crystal, case, theory, remark, result
Co on the Ru site at the coincidence interface between RuAl(110) and O-terminated α-quartz SiO2(0001), "substituting on the most compressed Ru site, one solute atom per 1.26 nm², matched at 10:6 surface cells, rotated by 0°, SiO2 strained by 1.1% and -1%", DFT (r2SCAN), "not checked against measurements; an idealized interface, with no sites tried inside the SiO2; the partner has distorted; the host has moments that may be an artifact; the interface was relaxed in a higher electronic state", "solute segregation energy, referenced to a substitutional site in bulk RuAl (negative values favour segregation) -0.27 eV"
Al substituting for Ru at the Σ3 (112)[1-10] symmetric tilt grain boundary in RuAl with the CsCl structure, one antisite atom per 0.87 nm², DFT (r2SCAN), not checked against measurements; the host has moments that may be an artifact, "E_seg,min (from a substitutional site in bulk RuAl, negative if bound) -0.51 eV"
P substituting for Ru at the coincidence interface of RuAl(110) with Ta-terminated WC-type TaN(0001), "one solute atom per 1.51 nm², matched at 6:10 surface cells, rotated by 24.7°, TaN strained by 1.6% and -0.5%", RPBE, "not checked against measurements; an idealized interface, with no sites tried inside the TaN; a lower, rearranged form isn't counted", "E_seg,min (from a substitutional site in bulk RuAl, negative if bound) -0.92 eV"